Simulation summary

## AlTi2B6 (#191)
DFT (r2SCAN) results
cell volume per atom: 9 A^3/atom